- Ni3Pt7B (P3m1, No. 156): r²SCAN heat of formation -0.1 eV atom⁻¹
- KLiZnGeAs4 (I-4): r2SCAN+rVV10 D_calc 3.86 g cm⁻³, signed distance to the hull of all other phases (positive above) 53 meV/atom, crystal binding energy relative to isolated atoms 2.95 eV atom⁻¹
- Na2Li2Ru7Ga2Al6 (P4/nmm, No. 129): r2SCAN+rVV10 D_calc 5.62 g cm⁻³, signed distance to the hull of all other phases (positive above) 33 meV/atom, crystal binding energy relative to isolated atoms 4.75 eV atom⁻¹, D(EF) 0.64 per eV per atom
- (210) B2 RuSi surface: r²SCAN work function 4.7 eV
- BaCo2Ge2 (I4/mmm, No. 139): r²SCAN average surface energy of the equilibrium crystal shape 0.93 J/m², Wulff shape flatness 1.44, degree of elongation of the equilibrium particle shape 1, sphericity Ψ of the equilibrium particle shape 0.91, formation energy of a 5 nm nanoparticle -0.172 eV atom⁻¹
- YCo (Pnma, No. 62): r²SCAN maximum local moment m_max 1.48 μ_B, saturation magnetic polarisation Js 0.00 T, absolute value of the spin polarization at EF 0.00 %, energy by which FM order is favored over the best competing order -32 meV per magnetic atom [lab value: YCo (amorphous): saturation moment per atom 0.3 μB (film, 4.2 K)]
- Ca6ZrO8 (Cmc21), (130) surface: r²SCAN molecular CH4 adsorption energy (DFT, r2SCAN) -0.19 eV
- LiGdSn (P6_3mc, No. 186): r²SCAN heat of formation -0.7 eV atom⁻¹
- BaTaReO3(PO4)2 (R3, No. 146): r²SCAN (remark: the magnetic order is undecided) maximum local moment m_max 0.80 μ_B, saturation magnetic polarisation Js 0.10 T, absolute value of the spin polarization at EF 100 %, energy by which FM order is favored over the best competing order 0.0 meV per magnetic atom
- In3Te2Se2 (C2/m, No. 12): r2SCAN+rVV10 calculated Eg 0.0 eV
- Sr4MgSiTe2Se (P6_3/mmc, No. 194): r2SCANh heat of formation -1.6 eV atom⁻¹
- Ba2Bi3TaO12 (P-31m): HSE calculated electronic band gap Eg with SOC included 2.90 eV